Computed values

## SiH4 adsorbed on Si-terminated TiSi2(111) (Strukturbericht C54)
rev-vdW-DF2 results
remark: a pose with a barely broken bond is lower; some starts fell apart, so it may be short-lived
adsorption-induced change in zero-point energy: 0.02 eV
adsorbate net charge from Bader charge analysis: -0.03 e
adsorption-induced work function shift Δφ for a surface area of 1.36 nm² per adsorbate: -0.02 eV
top harmonic vibrational frequency of the adsorbed species: 2175 cm^-1

## adsorbed CH3NCH2 on the Mo–Si-terminated t-MoSi2(110) surface (t = tetragonal)
rev-vdW-DF2 results
adsorption-induced change in zero-point energy: 0.04 eV
adsorbate net charge from Bader charge analysis: -1.36 e
adsorption-induced work function shift Δφ for a surface area of 1.25 nm² per adsorbate: -0.45 eV
top harmonic vibrational frequency of the adsorbed species: 2994 cm^-1

## SiCl3I adsorbed on Ni-terminated δ-Ni2Si(100) (axes b < a < c)
rev-vdW-DF2 results
adsorption-induced change in zero-point energy: 0.02 eV
adsorbate net charge from Bader charge analysis: 0.03 e
adsorption-induced work function shift Δφ for a surface area of 1.05 nm² per adsorbate: -0.67 eV
top harmonic vibrational frequency of the adsorbed species: 581 cm^-1

## SiCl2(CH3)2(ads) on Ru(0001)
rev-vdW-DF2 results
adsorption-induced change in zero-point energy: 0 eV
adsorbate net charge from Bader charge analysis: 0.02 e
adsorption-induced work function shift Δφ for a surface area of 1.02 nm² per adsorbate: -1.61 eV
top harmonic vibrational frequency of the adsorbed species: 3039 cm^-1

## HCHO on Al/Ir-terminated IrAl(110)
rev-vdW-DF2 results
adsorption-induced change in zero-point energy: 0.1 eV
adsorbate net charge from Bader charge analysis: -0.86 e
adsorption-induced work function shift Δφ for a surface area of 1.02 nm² per adsorbate: -0.16 eV
top harmonic vibrational frequency of the adsorbed species: 2990 cm^-1

## SiBr2(CH3)2(ads) on Mo(110)
rev-vdW-DF2 results
adsorption-induced change in zero-point energy: -0.01 eV
adsorbate net charge from Bader charge analysis: -0.07 e
adsorption-induced work function shift Δφ for a surface area of 1.12 nm² per adsorbate: -1.41 eV
top harmonic vibrational frequency of the adsorbed species: 3039 cm^-1

## Ir(acac)3/Ir(211), acac: acetylacetonate
rev-vdW-DF2 results
adsorption-induced change in zero-point energy: -0.02 eV
adsorbate net charge from Bader charge analysis: 0.06 e
adsorption-induced work function shift Δφ for a surface area of 1.82 nm² per adsorbate: -1.65 eV
top harmonic vibrational frequency of the adsorbed species: 3111 cm^-1

## adsorbed Al(CH3)2Cl on Al-terminated θ-CuAl2(001)
rev-vdW-DF2 results
adsorption-induced change in zero-point energy: 0.01 eV
adsorbate net charge from Bader charge analysis: -0.42 e
adsorption-induced work function shift Δφ for a surface area of 1.46 nm² per adsorbate: 0.12 eV
top harmonic vibrational frequency of the adsorbed species: 3005 cm^-1

## SiH3Cl adsorbed on Ni/Si-terminated NiSi(111)
rev-vdW-DF2 results
adsorption-induced change in zero-point energy: 0.01 eV
adsorbate net charge from Bader charge analysis: -0.03 e
adsorption-induced work function shift Δφ for a surface area of 1.16 nm² per adsorbate: -0.20 eV
top harmonic vibrational frequency of the adsorbed species: 2194 cm^-1

## CH3CCH adsorbed on Al-terminated γ-TiAl(110)
rev-vdW-DF2 results
adsorption-induced change in zero-point energy: 0.03 eV
adsorbate net charge from Bader charge analysis: -2.25 e
adsorption-induced work function shift Δφ for a surface area of 1.37 nm² per adsorbate: -0.28 eV
top harmonic vibrational frequency of the adsorbed species: 2967 cm^-1

## HMe-amd adsorbed on Ru/Si-terminated CsCl-type RuSi(110), HMe-amd: N,N'-dimethylacetamidine
rev-vdW-DF2 results
adsorption-induced change in zero-point energy: 0.04 eV
adsorbate net charge from Bader charge analysis: 0.07 e
adsorption-induced work function shift Δφ for a surface area of 0.97 nm² per adsorbate: -1.63 eV
top harmonic vibrational frequency of the adsorbed species: 3111 cm^-1

## SiH3CH2CHCH2 adsorbed on Si-terminated CoSi2(111)
rev-vdW-DF2 results
adsorption-induced change in zero-point energy: 0.02 eV
adsorbate net charge from Bader charge analysis: -0.53 e
adsorption-induced work function shift Δφ for a surface area of 1.12 nm² per adsorbate: -0.58 eV
top harmonic vibrational frequency of the adsorbed species: 3009 cm^-1

## CH3Cl(ads) on Cu(111)
rev-vdW-DF2 results
adsorption-induced change in zero-point energy: 0.02 eV
adsorbate net charge from Bader charge analysis: 0.01 e
adsorption-induced work function shift Δφ for a surface area of 0.9 nm² per adsorbate: -0.72 eV
top harmonic vibrational frequency of the adsorbed species: 3084 cm^-1

## WCl4(ads) on W(110)
rev-vdW-DF2 results
adsorption-induced change in zero-point energy: 0.03 eV
adsorbate net charge from Bader charge analysis: -1.36 e
adsorption-induced work function shift Δφ for a surface area of 1.14 nm² per adsorbate: -0.30 eV
top harmonic vibrational frequency of the adsorbed species: 300 cm^-1

## tmeda adsorbed on Al/Co-terminated CoAl(110), tmeda: tetramethylethylenediamine
rev-vdW-DF2 results
adsorption-induced change in zero-point energy: 0.05 eV
adsorbate net charge from Bader charge analysis: -0.21 e
adsorption-induced work function shift Δφ for a surface area of 0.91 nm² per adsorbate: -1.82 eV
top harmonic vibrational frequency of the adsorbed species: 3023 cm^-1